Q: What does DFT-r2SCAN give for a complex of O incorporated on the C sublattice and P incorporated on the Si sublattice (O_C–P_Si) in 4H-CSi (4H polytype, charge +1, Cs symmetry)?
A: The mean distance from O to 3 Si neighbours (for the defect's O) is 1.808 Å, the mean distance from P to 3 C neighbours (for the defect's P) is 1.848 Å and the net spin moment is 0 μB.

Q: What does PBEsol at r2SCAN's lattice give for O incorporated on the N sublattice (O_N) in beta-N₄Si₃ [P6₃/m] (charge +1, C3h symmetry)?
A: The mean distance from O to 3 Si neighbours (for the defect's O) is 1.797 Å.